- low-density amorphous InGaZnO4 (5.53 g/cm³), O atom (bonded to 3 In and 1 Zn at 2.15 to 2.29 Å), defect-free quenched configuration #1: LAK on r2SCAN geometries (remark: such values missed their lab check; a learned potential made the glass) quadrupole coupling C_Q of ¹⁷O -1.29 MHz